Simulation summary

anisotropic Eliashberg theory in PBEsol run on cubic HfRe2 [No. 227] finished: superconducting temperature by anisotropic Eliashberg theory = 13.3 K; vs expt.: HfRe2 (C14, P63/mmc): superconducting temperature = 4.8 K
r²SCAN run on CaZn2AsP [P2/m] finished: electron effective mass = 0.37 electron masses
r²SCAN run on SrHfP2 [R-3m] finished: volume = 23 Å³ per atom
r²SCAN run on trigonal RbBaBeF5 [No. 156] finished: formation energy = -3.6 eV per atom